Simulation summary

At the transition-state theory on rev-vdW-DF2//r2SCAN+rVV10 level, the reaction Hf(OtBu)4 → C16H35HfO4* + H* (by C-H scission; Hf(OtBu)4 = tetrakis(tert-butoxo)hafnium) at a full inhibitor layer of acetic acid (bound by AcOH → C2H3O2* + ½ H2; 7.6 per nm²) on clean ruthenium (0001) surface (in-plane cell area 1.57 nm², pressure of the gas 10 Pa) (remark: not checked against measurements; from a constrained structure, not a true saddle; the inhibitors move aside, over an unknown barrier; with estimated vibrations) shows an Arrhenius activation energy referenced to the adsorbed state at 250 °C of 4.71 eV, a log10(k/s⁻¹) from the adsorbed state at 250 °C of -34.1 and a decadic logarithm of the reaction probability per incident molecule at 250 °C of -49.9. At the transition-state theory on optB88-vdW//r2SCAN+rVV10 level, the reaction Hf(NMe2)4 → C8H23HfN4* + H* (by C-H scission; Hf(NMe2)4 = tetrakis(dimethylamido)hafnium) at a full inhibitor layer of 1,3-dimethylimidazol-2-ylidene (bound by IMe → C5H7N2* + ½ H2; 3.4 per nm²), less one molecule per cell, on clean copper (111) surface (in-plane cell area 1.48 nm², pressure of the gas 10 Pa) (remark: not checked against measurements; from a constrained structure, not a true saddle; its electronic state is in doubt; the inhibitors move aside, over an unknown barrier; with estimated vibrations) shows an Arrhenius activation energy referenced to the adsorbed state at 250 °C of 1.69 eV, a log10(k/s⁻¹) from the adsorbed state at 250 °C of -6.4 and a decadic logarithm of the reaction probability per incident molecule at 250 °C of -14.9. At the transition-state theory on rev-vdW-DF2//r2SCAN+rVV10 level, the reaction PCl3 → PCl2* + Cl* on amorphous HfO2 film surface with an areal OH density of 6.7/nm² (in-plane cell area 1.19 nm², pressure of the gas 10 Pa) (remark: this method missed its lab check on sticking probabilities; an unconfirmed saddle; one patch of a glass that a learned potential made; other bonds change too; with estimated vibrations) shows an Arrhenius activation energy referenced to the adsorbed state at 250 °C of 0.32 eV, a log10(k/s⁻¹) from the adsorbed state at 250 °C of 7.8, a log10(k_rev/s⁻¹) at 250 °C of -1.6 and a log10 of the site-normalised forward rate (s⁻¹) at 250 °C, reverse step neglected of 1.3. At the transition-state theory on HSE06-D3(BJ)//r2SCAN+rVV10 level, the reaction O-H* + MoF6 → O-MoF5* + HF on β-Si3N4(0001) with 6.0 OH and 6.0 NH per nm² (1.50 nm² cell, gas at 10 Pa) (remark: r2SCAN+rVV10 missed its lab check on sticking probabilities; includes a surface proton's move; the slab has a lower form) shows an Arrhenius activation energy referenced to the adsorbed state at 250 °C of 1.02 eV and a log10(k/s⁻¹) from the adsorbed state at 250 °C of 3.4. According to transition-state theory on optB88-vdW//r2SCAN+rVV10, the reaction [C11H19O2]* + Mo(CO)6 → [C11H19O2]Mo(CO)5* + CO at a full inhibitor layer of 2,2,6,6-tetramethyl-3,5-heptanedione (enol) (bound by Hthd + OH* → C11H19O2* + H2O; 1.8 per nm²) on amorphous Al2O3 with 7.2 OH per nm² (1.11 nm² cell, gas at 10 Pa) (remark: not checked against measurements; one patch of a glass that a learned potential made; the slab has a lower form; with estimated vibrations) has an Arrhenius activation energy referenced to the adsorbed state at 250 °C of 1.92 eV, a log10(k/s⁻¹) from the adsorbed state at 250 °C of -6.3, a log10(k_rev/s⁻¹) at 250 °C of 6.7 and a decadic logarithm of the reaction probability per incident molecule at 250 °C of -18.6. At the transition-state theory on r2SCAN+rVV10 level, the reaction Mo(cht)(CO)3 → Mo(cht)(CO)2* + CO* (Mo(cht)(CO)3 = tricarbonyl(cycloheptatriene)molybdenum) at a full inhibitor layer of pyridine (bound by pyridine → C5H4N* + ½ H2; 4.6 per nm²), less one molecule per cell, on bare Mo(110) (1.54 nm² cell, gas at 10 Pa) (remark: not checked against measurements; from a constrained structure, not a true saddle; the inhibitors move aside, over an unknown barrier; the top may be a constrained point on the way into the layer; with estimated vibrations) shows an Arrhenius activation energy referenced to the adsorbed state at 250 °C of 1.29 eV, a log10 of the prefactor of the reaction from the adsorbed state in s⁻¹ at 250 °C of 10.7, a log10(k/s⁻¹) from the adsorbed state at 250 °C of -1.8 and a decadic logarithm of the reaction probability per incident molecule at 250 °C of -12.7. At the transition-state theory on r2SCAN+rVV10 level, the reaction MoF6 → MoF5* + F* at a full inhibitor layer of aniline (bound by aniline → C6H6N* + ½ H2; 4.5 per nm²), less one molecule per cell, on clean (100)-oriented TiN surface (in-plane cell area 1.78 nm², pressure of the gas 10 Pa) (remark: not checked against measurements; from a constrained structure, not a true saddle; the adsorbed precursor is ionized, so this holds only at about one per cell; the rate leaves out the wait in a deeper state, so may be far too fast; the top may be a constrained point on the way into the layer; with estimated vibrations) shows an Arrhenius activation energy referenced to the adsorbed state at 400 °C of 0.08 eV, a log10 of the prefactor of the reaction from the adsorbed state in s⁻¹ at 400 °C of 12.2 and a log10(k/s⁻¹) from the adsorbed state at 400 °C of 11.6. According to transition-state theory on r2SCAN+rVV10, the reaction O-H* + MoO2Cl2 → O-MoO2Cl* + HCl at a full inhibitor layer of trimethoxy(propyl)silane (bound by Si(nPr)(OMe)3 + H* → SiC5H13O2* + CH4O; 2.8 per nm²) on amorphous SiO2 film surface with an areal OH density of 4.1/nm² (in-plane cell area 1.45 nm², pressure of the gas 10 Pa) (remark: not checked against measurements; one patch of a glass that a learned potential made; the slab has a lower form; with estimated vibrations) has an Arrhenius activation energy referenced to the adsorbed state at 400 °C of 1.21 eV, a log10 of the prefactor of the reaction from the adsorbed state in s⁻¹ at 400 °C of 11.4, a log10(k/s⁻¹) from the adsorbed state at 400 °C of 2.3, a log10(k_rev/s⁻¹) at 400 °C of 12.6 and a decadic logarithm of the reaction probability per incident molecule at 400 °C of -12.0. According to transition-state theory on r2SCAN+rVV10, the reaction O-H* + MoO2Cl2 → O-MoO2Cl* + HCl at a full inhibitor layer of (dimethylamino)trimethylsilane (bound by SiMe3(NMe2) + H* → SiC3H9* + C2H7N; 2.7 per nm²), less one molecule per cell, on a-MoO3 surface (4.1 OH nm⁻²) representing the native oxide of molybdenum (in-plane cell area 1.46 nm², pressure of the gas 10 Pa) (remark: not checked against measurements; from a constrained structure, not a true saddle; one patch of a glass that a learned potential made; with estimated vibrations) has an Arrhenius activation energy referenced to the adsorbed state at 400 °C of 0.75 eV, a log10 of the prefactor of the reaction from the adsorbed state in s⁻¹ at 400 °C of 13.2, a log10(k/s⁻¹) from the adsorbed state at 400 °C of 7.6 and a decadic logarithm of the reaction probability per incident molecule at 400 °C of -3.5. According to transition-state theory on optB88-vdW//r2SCAN+rVV10, the reaction MoCl5 → MoCl4* + Cl* at a full inhibitor layer of methanesulfonic acid (bound by MeSO3H → CH3SO3* + ½ H2; 6.1 per nm²), less one molecule per cell, on clean tungsten (110) surface (in-plane cell area 1.48 nm², pressure of the gas 10 Pa) (remark: not checked against measurements; from a constrained structure, not a true saddle; the inhibitors move aside, over an unknown barrier; with estimated vibrations) has an Arrhenius activation energy referenced to the adsorbed state at 400 °C of 2.48 eV, a log10(k/s⁻¹) from the adsorbed state at 400 °C of -5.4, a log10(k_rev/s⁻¹) at 400 °C of -3.0 and a log10 of the site-normalised forward rate (s⁻¹) at 400 °C, reverse step neglected of -5.4. According to transition-state theory on r2SCAN+rVV10, the reaction Ru(EtCp)2 → C14H17Ru* + H* (by C-H scission; Ru(EtCp)2 = bis(ethylcyclopentadienyl)ruthenium) at a full inhibitor layer of butanethiol (bound by BuSH + OH* → C4H9S* + H2O; 5.7 per nm²), less one molecule per cell, on wz-CoO(0001) with 5.7 bridging OH nm⁻², as a model of the native oxide on cobalt (in-plane cell area 1.40 nm², pressure of the gas 10 Pa) (remark: not checked against measurements; from a constrained structure, not a true saddle; with estimated vibrations) has an Arrhenius activation energy referenced to the adsorbed state at 250 °C of 3.05 eV, a log10 of the prefactor of the reaction from the adsorbed state in s⁻¹ at 250 °C of 13.2, a log10(k/s⁻¹) from the adsorbed state at 250 °C of -16.2 and a decadic logarithm of the reaction probability per incident molecule at 250 °C of -29.7. At the transition-state theory on rev-vdW-DF2//r2SCAN+rVV10 level, the reaction Si-H* + Ru(tmm)(CO)3 → Si-Ru(CO)3(tmm·H)* (Ru(tmm)(CO)3 = tricarbonyl(trimethylenemethane)ruthenium) on H/Si(100)-(2×1) at one H per dimer atom (in-plane cell area 1.18 nm², pressure of the gas 10 Pa) (remark: this method missed its lab check on sticking probabilities; from a constrained structure, not a true saddle; with estimated vibrations) shows an Arrhenius activation energy referenced to the adsorbed state at 250 °C of 1.45 eV, a log10(k/s⁻¹) from the adsorbed state at 250 °C of -0.2, a log10(k_rev/s⁻¹) at 250 °C of -1.5 and a log10 of the site-normalised forward rate (s⁻¹) at 250 °C, reverse step neglected of -10.7. At the transition-state theory on ωB97M-V//r2SCAN+rVV10 level, the reaction O-H* + SiH3Me → O-SiH2Me* + H2 (SiH3Me = methylsilane) on amorphous Si2N2O with 1.7 NH2, 3.4 OH and 3.4 NH per nm² (1.18 nm² cell, gas at 10 Pa) (remark: r2SCAN+rVV10 missed its lab check on sticking probabilities; its edge-sharing tetrahedra may be unusually reactive; one patch of a glass that a learned potential made; the slab has a lower form) shows an Arrhenius activation energy referenced to the adsorbed state at 250 °C of 1.40 eV, a log10(k/s⁻¹) from the adsorbed state at 250 °C of -2.1, a log10(k_rev/s⁻¹) at 250 °C of -8.8 and a decadic logarithm of the reaction probability per incident molecule at 250 °C of -14.0.